Calculated properties

| formula | space group | case | method | remark | result |
|---|---|---|---|---|---|
| clean Cu(111) surface | - | Al atom (bonded to F and 2 C, and to 2 Cu of the surface) of intact adsorbed AlMe2F, θ = 1.14 nm⁻² | r2SCAN ΔSCF on r2SCAN+rVV10 geometries | its lab check passed, but had no case like this; its calibration, in a metal, may not carry over | aluminum 2p3/2 electron binding energy below the Fermi level after calibration against a single experimental peak 72.52 eV |
| Cl replacing Al at the coincidence heterointerface of NiAl(110) and the Si-terminated (111) face of 3C-SiC | - | 1.16 nm² of interface per solute atom, surface cell ratio 10:14, relative rotation 10.9°, residual SiC strain 1.4% / -0.6% | PBEsol | the same calculation in r2SCAN missed its lab check; an idealized interface, with no sites tried inside the SiC; includes a transfer of charge that parted faces wouldn't have | ΔW$_{sep}$ per solute atom (Rice-Wang), solute on the SiC fracture surface, negative for embrittlement -1.96 eV |
| TiSi2 | Fddd | free-standing 0.64 nm thick (001) film, with a the shortest axis and c the longest, 3 atomic layers, with 5.1 O atoms/nm² adsorbed in an ordered layer on the top face, 300 K, current along [1-10], by projection on atomic spheres | r2SCAN | - | G$_{ads}$/G$_{total}$ (ballistic, adsorbed O) 2.7 %; layer-resolved ballistic conductance fraction (layer 1 from the top, mixed Ti–Si plane) 27.0 %; layer-resolved ballistic conductance fraction (layer 2 from the top, mixed Ti–Si plane) 25.8 %; layer-resolved ballistic conductance fraction (layer 3 from the top, mixed Ti–Si plane) 44.6 % |
| HZO (HfZrO$_4$) | No. 7 | tungsten-on-hafnium substitution, net magnetization 1 μB (q = -3), 0 μB (q = -4) | DD-r2SCAN | the host also self-traps holes; such values missed their lab check | E$_{em}$ for hole capture at q = -4 (vertical, if radiative) 4.63 eV |
| amorphous In-Ga-Zn-O (In:Ga:Zn = 4:2:3) | - | Ga atom (bonded to 5 O; 3.59 Å from the defect) at an O vacancy (charge +2; the missing O was bonded to 1 In, 1 Ga and 1 Zn; nearest metals Zn at 2.0 Å, Ga at 2.5 Å, In at 2.5 Å, Zn at 3.2 Å and Ga at 3.6 Å) | r2SCAN | such values missed their lab check; a learned potential made the glass | C_Q(⁷¹Ga) 19.5 MHz; asymmetry η$_Q$ of the quadrupole coupling tensor 0.62 |
| amorphous In-Ga-Zn-O (In:Ga:Zn = 2:1:2) | - | O atom (bonded to 2 In and 1 Zn; 3.95 Å from the defect) at interstitial H (charge +1; as a hydroxyl; nearest metals In at 2.5 Å, In at 2.7 Å, In at 2.8 Å, Zn at 2.8 Å and In at 2.9 Å) | HSE06 on r2SCAN geometries | such values missed their lab check; a learned potential made the glass; includes a lasting rearrangement of the glass; the sign means little, as η is near 1 | ¹⁷O quadrupolar coupling constant C_Q -5.97 MHz |
| gas-phase dissociative ionization e⁻ + NiCp → Ni⁺ + Cp + 2 e⁻ | - | - | r2SCAN-D4//ωB97X-D3(BJ) | not checked against measurements | thermodynamic threshold energy at 0 K 11.03 eV |
| the reaction BCl* + H* → HCl* + B* on Rh(211) | - | - | harmonic transition-state theory on rev-vdW-DF2 | this method missed its lab check on barriers; freeing the products takes more than this barrier; probably too high; only an estimate, as no saddle converged; a reactant or product has no intact minimum | 200 °C forward rate constant per site at unit coverages, log10(k/s⁻¹) 1.5; 300 °C forward rate constant per site at unit coverages, log10(k/s⁻¹) 3.8; 400 °C forward rate constant per site at unit coverages, log10(k/s⁻¹) 5.4 |